DFT results

| formula | space group | method | directional harmonic mean hole mass ⟨1/m$_{h}$*⟩⁻¹ [mₑ] |
|---|---|---|---|
| Hf2ZrGeO8 | Cmmm | r²SCAN+rVV10 | 2.010 |